Crystal & Symmetry & Case & Theory & Remark & Result & experiment \\
\hline
Cs4Mg2SnSi & #38 & - & PBEsol & - & directionally averaged hole effective mass (harmonic mean) 0.643 m0; isotropic shear modulus μ (Hill approximation) 5.45 GPa; aggregate Young's modulus Y (VRH) 14.25 GPa; Γ-point frequency of the computational cell's topmost phonon branch 349.1 cm-1; formation energy referenced to the Cmcm phases of Cs2MgSi and Cs2MgSn 0.731 meV/atom; Poisson's ratio (Voigt–Reuss–Hill average) 0.307 & - \\
hexagonal InGaO3 & #194 & Te dopant on a Ga site, 12.5% Te & r²SCAN & doubtful: the moment doesn't fit the electron count, so bands are partly filled on this k-mesh & net spin magnetic moment per cell 0.749 Bohr magnetons; highest spin moment of any atom 0.128 Bohr magnetons & - \\
Cs2SnHgBr6 & #225 & Sb dopant on a Sn site, 1 in 4 & SCAN+rVV10 & doubtful: it includes the strain energy of another functional's geometry & substitutional energy 0.42 eV & - \\
cubic barium stannate & #221 & Ta dopant on a Ba site, 1 in 7 & r²SCAN & - & theoretical width of the largest electronic gap close to E_F 1.319 eV; theoretical E_LUMO − E_HOMO 0.000 eV & undoped BaSnO3 (perovskite, Pm-3m): band gap = 3.1 eV \\